Calculated properties

With rev-vdW-DF2, we obtain for Cl at a subsurface interstitial site of the Ni/Si-terminated NiSi(010) surface (axes b < a < c, 1.7 Cl atoms/nm², most stable site 2.15 to 4.3 Å deep) (remark: a host atom moved far off its site; metastable, as a structure with a displaced host atom lies over 1 eV lower) a lowest of the three vibrational frequencies of Cl (host atoms fixed) of 162 1/cm, a wavenumber ν̃ of the second highest of three localised chlorine vibrations in a static lattice of 313 1/cm and a highest of the three vibrational frequencies of Cl (host atoms fixed) of 359 1/cm.

With rev-vdW-DF2, we obtain for subsurface Cl interstitial in Ru(0001) (1.7 Cl atoms/nm², lowest-energy site 2.15–4.3 Å below the surface) (remark: metastable, as a structure with a displaced host atom lies over 1 eV lower) a lowest of the three vibrational frequencies of Cl (host atoms fixed) of 413 1/cm, a wavenumber ν̃ of the second highest of three localised chlorine vibrations in a static lattice of 415 1/cm and a highest of the three vibrational frequencies of Cl (host atoms fixed) of 533 1/cm.

Calculations on subsurface Cl_i in TiSi2(111) (C54 phase, Si termination) (axes a < b < c, 1.5 Cl atoms/nm², most stable site 2.15 to 4.3 Å deep) with rev-vdW-DF2 (remark: the clean surface is partly reconstructed; metastable, as a structure with a displaced host atom lies over 1 eV lower) yield a lowest of the three vibrational frequencies of Cl (host atoms fixed) of 211 1/cm, a wavenumber ν̃ of the second highest of three localised chlorine vibrations in a static lattice of 241 1/cm and a highest of the three vibrational frequencies of Cl (host atoms fixed) of 313 1/cm.

With r²SCAN, we obtain for an excess chlorine atom in a-Ta2N (in one cell, at the most stable site, with nearby atoms Ta 2.40, Ta 2.63, Ta 2.81, Ta 2.83, Ta 2.87, Ta 2.89 Å away) (remark: a most stable site has a host atom moved to another place, and a lower one may have been missed; a learned potential made the glass) a lowest of the three Cl vibrational frequencies with host atoms fixed of 164 1/cm, a frozen-host Cl vibrational frequency ν2 (second of three in ascending order) of 227 1/cm and a highest of the three Cl vibrational frequencies with host atoms fixed of 336 1/cm.